Computed values

- indium gallium oxide (amorphous, 2 In per 1 Ga), In atom (neighbours O at 2.06, 2.08, 2.10, 2.18 and 2.18 Å; nearest metal Ga at 3.01 Å; 3.03 Å from the defect) at interstitial H (charge +1; as a hydroxyl; nearest metals In at 2.5 Å, In at 2.6 Å, In at 2.8 Å, Ga at 2.9 Å and In at 3.0 Å): LAK on r2SCAN geometries (remark: such values missed their lab check, which had only other elements; a learned potential made the glass; includes a lasting rearrangement of the glass) ¹¹⁵In NQCC (C_Q) 333 MHz, η_Q 0.32
- amorphous indium gallium zinc oxide with an atomic ratio of In:Ga:Zn = 2:1:3, In atom (bonded to 6 O at 2.12 to 2.29 Å), undefected host, quenched structure no. 4: LAK on r2SCAN geometries (remark: such values missed their lab check, which had only other elements; a learned potential made the glass) ¹¹⁵In NQCC (C_Q) -142 MHz